[PBE] CaMnN2 (P63/mmc), +0.5% biaxial strain in the (11-20) plane: strain normal to the (11-20) plane = -0.271 %
[PBE] ordered ZrTa0.5Nb0.5N2 (P-6m2), ε_biax = -0.75% in the (11-20) plane: strain normal to the (11-20) plane = 0.492 %